[transition-state theory on r2SCAN+rVV10] Mo (110), bare, reaction tBuCOOH → C5H9O2* + H* (by C-H scission; tBuCOOH = pivalic acid), 1.12 nm² cell, gas at 10 Pa (remark: this method missed its lab check on sticking probabilities; with estimated vibrations): log₁₀ of the Arrhenius prefactor for the surface reaction starting from the adsorbed state, in s⁻¹, at 250 °C = 13.0, log10 of the rate constant from the adsorbed state in s⁻¹ at 250 °C = 5.4
[transition-state theory on r2SCAN+rVV10] amorphous HfO2 surface bearing 6.7 OH groups per nm², reaction O-[C5H13O2Si]* + Hf(NMe2)4 → O-Hf(NMe2)3* + [C5H13O2Si]NMe2* (Hf(NMe2)4 = tetrakis(dimethylamido)hafnium) at a full inhibitor layer of trimethoxy(propyl)silane (bound by Si(nPr)(OMe)3 + H* → SiC5H13O2* + CH4O; 2.5 per nm²), less one molecule per cell,, 1.19 nm² cell, gas at 10 Pa (remark: not checked against measurements; from a constrained structure, not a true saddle; one patch of a glass that a learned potential made; the true top may be higher; with estimated vibrations): log₁₀ of the Arrhenius prefactor for the surface reaction starting from the adsorbed state, in s⁻¹, at 250 °C = 7.5, log10 of the rate constant from the adsorbed state in s⁻¹ at 250 °C = -7.4
[transition-state theory on r2SCAN+rVV10] hydroxylated monoclinic ZrO2(-111), with 4.5 bridging OH per nm², reaction O-H* + MoO2Cl2 → O-MoOCl2(OH)*, 1.33 nm² cell, gas at 10 Pa (remark: this method missed its lab check on sticking probabilities; includes a rearrangement of the surface; with estimated vibrations): log₁₀ of the Arrhenius prefactor for the surface reaction starting from the adsorbed state, in s⁻¹, at 250 °C = 12.3, log10 of the rate constant from the adsorbed state in s⁻¹ at 250 °C = 1.2
[transition-state theory on r2SCAN+rVV10] bare Cu(111), reaction Mo(NtBu)2(NMe2)2 → Mo(NtBu)(NMe2)2* + NtBu* (Mo(NtBu)2(NMe2)2 = bis(tert-butylimido)bis(dimethylamido)molybdenum), 1.48 nm² cell, gas at 10 Pa (remark: this method missed its lab check on sticking probabilities; with estimated vibrations): log₁₀ of the Arrhenius prefactor for the surface reaction starting from the adsorbed state, in s⁻¹, at 250 °C = 13.8, log10 of the rate constant from the adsorbed state in s⁻¹ at 250 °C = 2.9